Task: estimate the HSE06 hybrid DFT result for PuBi₆O₁₂ (R-3, #148).
Answer: theoretical band gap 3.21 eV

Task: estimate the r2SCAN meta-GGA result for LiPaNSe (R-3m).
Answer: mean Bader charge (Li) 0.87 e, mean Bader charge (Pa) 2.27 e, mean Bader charge (N) -1.66 e and mean Bader charge (Se) -1.48 e

Task: estimate the r2SCAN meta-GGA result for BeLa₂SiN (P2₁/m, #11).
Answer: states at the Fermi level 0.54 per eV per atom

Task: estimate the r2SCAN meta-GGA result for Cu₂Pd₇ (C2/m, #12).
Answer: mean Bader basin volume (Pd) 15.1 Å³ and mean Bader basin volume (Cu) 11.2 Å³